formula & system & method & remark & substrate work function before coating [eV] \\
\hline
unmodified aluminum (111) & ordered monolayer of the thiol C6H5F9S (R-SH → RS* + ½ H2, R = 1H,1H,2H,2H-perfluorohexyl), 2.42 molecules per nm², 1 per cell & BEEF-vdW on rev-vdW-DF2 geometries & not checked against measurements & 4.27 \\